Q: What does DFT (PBEsol) give for interstitial Li in beta-Si3N4 (P63/m) (charge +1) (remark: rough, as an atom is too loosely held to be harmonic)?
A: The k_stretch(Li–N) for the 6 nearest N atoms is -0.8 eV/Å².